Within SevenNet-0 (machine-learned potential), trigonal NbTaP2 (space group P-3m1) is found to have an energy of formation of -0.91 eV per atom.